DFT results

With hybrid DFT (HSE06), we obtain for Si hopping along Si¹⁺-O-Si³⁺ at a Si(110)/SiO2 interface, model G (across 28: Si-O-Si 150°) at -3.0% strain a formation energy referenced to the atom in crystalline Si of 4.49 eV, a reaction energy of the hop of 0.380 eV and a migration energy barrier of 1.57 eV.

With hybrid DFT (HSE06), we obtain for the interfacial O-Si⁴⁺-O hop of Ge in Si(110)/SiO2 (model D, site 8, θ(Si-O-Si) = 127°, 136°) a formation energy referenced to the atom in crystalline Si of 3.17 eV, a reaction energy of the hop of 1.10 eV and a migration energy barrier of 1.99 eV.

With HSE06 (CP2K, on relaxed structures, arrangements: 3), we obtain for the Si⁰→Si¹⁺→O diffusion step of antimony at the (001)-oriented Si/SiO2 boundary (interface model B, entry no. 66, Si–Si = 2.44 Å, Si–O–Si = 167°) a formation energy referenced to the atom in crystalline Si of 1.32 eV.

Calculations on an atom of gallium migrating along Si(0)–Si(II)–O at the model A (001) Si–SiO2 interface (entry 57, 2.32 Å Si–Si bond, 148° Si–O–Si angle) with HSE06 (VASP, on relaxed structures, mesh: 4) yield a formation energy referenced to the atom in crystalline Si of 2.99 eV.

With hybrid DFT (HSE06), we obtain for Pb hopping along O-Ge(for Si⁴⁺)-O at a Si(001)/SiO2 interface, model A (around 8: Si-O-Si 134° and 125°) a formation energy referenced to the atom in crystalline Si of 1.61 eV, a reaction energy of the hop of -0.940 eV and a migration energy barrier of 0.21 eV.

Calculations on P hopping along Si²⁺-O-Si²⁺ at a Si(001)/SiO2 interface, model A (across 10: Si-O-Si 139°) with hybrid DFT (HSE06) yield a formation energy referenced to the atom in crystalline Si of 2.49 eV.

Calculations on the C jump along the O-Si⁴⁺-O unit at site 32, with Si-O-Si bond angles of 157° and 152°, in SiO2/Si(001) interface model B at an applied strain of +4.0% with r²SCAN (CP2K, relaxed, arrangements: 3, mesh basis: TZV2P) yield a formation energy referenced to the atom in crystalline Si of 3.53 eV.

Calculations on an atom of potassium moving across linkage 15 (Si²⁺-O-Si⁴⁺, bond angle of 142 degrees) in model A of the interface between Si(001) and SiO2 with r²SCAN (VASP, on a learned potential's structure, mesh: 2) yield a formation energy referenced to the atom in crystalline Si of -6.19 eV.